ordered Ge1.5Si0.5C [Imm2, no. 44] was studied in DFT (r2SCAN), where its d_max from Si to its first coordination shell equals 2.339 Å.
CrSi [P2_1/c, no. 14] (ε_[100] = -1%, uniaxial) was studied in DFT (r2SCAN), where its d_max from Si to its first coordination shell equals 2.977 Å and its mean transverse strain ε_trans equals 0.292 %.